Calculated properties

Cu2S2Sr (I4/mmm, tetragonal) by r²SCAN → energy of formation -1.06 eV/atom